| formula | symmetry | system | theory | result |
|---|---|---|---|---|
| monoclinic RbCdSnBr5 | C2/c, no. 15 | 119Sn Mössbauer spectrum | r²SCAN+rVV10 | Sn isomer shift relative to CaSnO3 or SnO2 4.22 mm/s; quadrupole splitting ΔE_Q of Sn 0.72 mm/s; V_zz(Sn) -8.70 ×10²¹ V/m²; EFG asymmetry parameter η at the Sn site 0.08 |
| orthorhombic NbSnSb | Fddd, no. 70 | 119Sn Mössbauer spectrum | r²SCAN | Sn isomer shift relative to CaSnO3 or SnO2 2.09 mm/s; quadrupole splitting ΔE_Q of Sn 2.06 mm/s; V_zz(Sn) -24.3 ×10²¹ V/m²; EFG asymmetry parameter η at the Sn site 0.36 |
| SnGeO4 | Cmmm | 119Sn Mössbauer spectrum | r²SCAN | Sn isomer shift relative to CaSnO3 or SnO2 0.03 mm/s; quadrupole splitting ΔE_Q of Sn 0.25 mm/s; V_zz(Sn) -2.90 ×10²¹ V/m²; EFG asymmetry parameter η at the Sn site 0.50 |
| tetragonal ScIn2Sn | P4/mmm, no. 123 | 119Sn Mössbauer spectrum | r²SCAN | Sn isomer shift relative to CaSnO3 or SnO2 2.37 mm/s; quadrupole splitting ΔE_Q of Sn -1.71 mm/s; V_zz(Sn) 20.7 ×10²¹ V/m²; EFG asymmetry parameter η at the Sn site 0.00 |
| Co2Mn3Sn(PO4)6 | P1 | 119Sn Mössbauer spectrum | r²SCAN | Sn isomer shift relative to CaSnO3 or SnO2 -0.22 mm/s; quadrupole splitting ΔE_Q of Sn 0.27 mm/s; V_zz(Sn) -2.91 ×10²¹ V/m²; EFG asymmetry parameter η at the Sn site 0.89 |
| orthorhombic Sn2TeSe2 | Immm, no. 71 | 119Sn Mössbauer spectrum | r²SCAN+rVV10 | Sn isomer shift relative to CaSnO3 or SnO2 2.59 mm/s; quadrupole splitting ΔE_Q of Sn -0.72 mm/s; V_zz(Sn) 8.66 ×10²¹ V/m²; EFG asymmetry parameter η at the Sn site 0.11 |
| Heusler ScCo2Sn | - | 119Sn Mössbauer spectrum | r²SCAN | Sn isomer shift relative to CaSnO3 or SnO2 1.26 mm/s; quadrupole splitting ΔE_Q of Sn 0.10 mm/s; V_zz(Sn) -1.21 ×10²¹ V/m²; EFG asymmetry parameter η at the Sn site 0.00 |
| cubic LiScNiSn | F-43m, no. 216 | 119Sn Mössbauer spectrum | r²SCAN | Sn isomer shift relative to CaSnO3 or SnO2 1.42 mm/s; quadrupole splitting ΔE_Q of Sn 0.00 mm/s |